Simulation summary

LaAgIn2 (Cmcm)
functional: r2SCAN
shear modulus: 31.2 GPa
Young's modulus: 80.6 GPa
Poisson ratio: 0.29
density: 7.86 g/cm³
hydrostatic bulk modulus: 64.4 GPa
universal anisotropy index: 0.70